Q: What does r2SCAN give for a neutral H interstitial defect in BaPbNb2O6 (space group Fm-3m, #225) (supercell size: 30 atoms)?
A: The DOS within ~0.4 eV of EF is 0.258 states/eV per atom.

Q: What does PBE give for a neutral Ta-on-Mo antisite defect (site 1 of 2) in TaMoN2 (space group P-3m1, #164) (supercell size: 32 atoms)?
A: The DOS within ~0.4 eV of EF is 0.409 states/eV per atom.

Task: estimate the LDA result for a Br atom occupying a S lattice site in TaWS2Se2 (space group P-6m2, #187) (substitution level 1/8).
Answer: DOS within ~0.4 eV of EF 0.429 states/eV per atom

Task: estimate the PBE result for a C atom occupying a B lattice site in ScCo3B2 (space group P6/mmm, #191) (16.7% C doping).
Answer: DOS within ~0.4 eV of EF 0.538 states/eV per atom

Q: What does PBEsol give for V3Sb2 (space group R-3m, #166)?
A: The DOS within ~0.4 eV of EF is 0.809 states/eV per atom.

Task: estimate the r2SCAN result for In4P3N (space group P-43m, #215) (remark: doubtful).
Answer: DOS within ~0.4 eV of EF 0.034 states/eV per atom

Q: What does PBE give for a P atom occupying a N lattice site in WC-type NbN (biaxial ε∥ = -0.5% on (0001), doping level 1/27)?
A: The DOS within ~0.4 eV of EF is 0.128 states/eV per atom.

Task: estimate the WC result for HfTaTi2Ge4Si4 (space group C222, #21).
Answer: DOS within ~0.4 eV of EF 0.283 states/eV per atom

Q: What does LAK give for TaSnSe4 (space group P-3m1)?
A: The DOS within ~0.4 eV of EF is 0.295 states/eV per atom.

Task: estimate the PBE result for ZrNb3Si2C6 (space group P3m1, #156).
Answer: DOS within ~0.4 eV of EF 0.295 states/eV per atom

Q: What does LDA give for AuCu2AsS4 (space group P-42m, #111)?
A: The DOS within ~0.4 eV of EF is 0.498 states/eV per atom.

Q: What does PBEsol give for a neutral Si-on-Ge antisite in W2GeSi3 (space group P2/m) (24-atom cell)?
A: The DOS within ~0.4 eV of EF is 0.155 states/eV per atom.

Task: estimate the LDA result for a neutral P-on-Sb antisite defect in ordered InP0.5Sb0.5 (space group P3m1, #156) (supercell size: 36 atoms).
Answer: DOS within ~0.4 eV of EF 0.058 states/eV per atom

Task: estimate the r2SCAN result for an In atom occupying a Ge lattice site in WGeSi (space group C2/m, #12) (substitution level 1/12).
Answer: DOS within ~0.4 eV of EF 0.186 states/eV per atom

Task: estimate the PBE result for a Co atom occupying a Fe lattice site in L12 Pd3Fe (substitution level 1/8).
Answer: DOS within ~0.4 eV of EF 1.079 states/eV per atom, spin polarization ratio near the Fermi energy -49.22 %, total spin moment per cell 33.11 μB and max. atomic spin moment ms 3.295 μB

Task: estimate the PBE result for SnPtSe4 (space group P-3m1).
Answer: DOS within ~0.4 eV of EF 0.215 states/eV per atom